Simulation summary

Within evGW0@r²SCAN, Zr2SiGeO8 (I-4m2) is found to have a calculated energy gap of 7.3 eV.
a (110)-oriented Al2 C1 O1 surface (I-42d, tetragonal) (film thickness 4.7 Å) was studied in HSE06, where its calculated energy gap equals 1.3 eV.
a (010)-oriented Ba2 In4 Ir1 Pd1 surface (Amm2, orthorhombic) (film thickness 9.0 Å) was studied in r²SCAN+D3(BJ)-ATM, where its calculated energy gap equals 0.0 eV.
Within PBEsol+D3(BJ), Bi2 Sb4 Se3 Te6 (Cm, monoclinic) (remark: doubtful: the gap is so narrow that the bands may be crossed or inverted) is found to have a calculated energy gap of 0.1 eV.